First-principles data

TaSi2C3 [Cm], Hf-for-Ta substitution (Hf(Ta)) (site 2 of 2), 1 in 6 by OFR2 → near-Fermi-level density of states (DOS, window half-width ≈ 0.4 eV) 0.236 states/eV per atom
CdHgSSe [Pmn21] by HSE06 → computed min. direct gap 0.888 eV
Y2HfIr3 intermetallic [P4/mmm], neutral vacancy on the Ir sublattice (V(Ir)) (12-fold site), 24-atom cell, from the pure elements by PET-OMat-S (machine-learned potential) → E_f 1.39 eV
TiW3N4 (titanium tungsten nitride) [Imm2] by r²SCAN+D3(BJ) → computed E_g 0.00 eV
Ag14GaGe (silver gallium germanide) [Amm2] by r2SCAN → near-Fermi-level density of states (DOS, window half-width ≈ 0.4 eV) 0.274 states/eV per atom
Pt3Cu2Al10 intermetallic [I4/mmm], Co-for-Cu substitution (Co(Cu)), 1 in 4 by N12 → energy of substitution -0.67 eV
CoPd2Ni intermetallic [Cmmm], Zn-for-Ni substitution (Zn(Ni)), 1 in 8 by PBEsol → near-Fermi-level density of states (DOS, window half-width ≈ 0.4 eV) 1.318 states/eV per atom, spin polarisation in the vicinity of the Fermi level -65.36 %, net spin magnetic moment per cell 24.82 μB, maximum local spin moment 1.949 μB
Ti2Cr2C3 (titanium chromium carbide) [R-3m], (10-11)-oriented surface, 7.6 Å film by PBEsol → surface energy σ 3.22 J m-2